Formula; Space group; Theory; E_form [eV per atom]
LuCdGa; P6₃mc, no. 186; r2SCAN; -0.48